{"formula": "WMoN", "sg": "R3m, no. 160", "case": "at the lattice parameters of TaMoN", "xc": "PET-OMat-S (machine-learned potential)", "remark": "without LO-TO splitting", "highest zone-center phonon [cm⁻¹]": 526}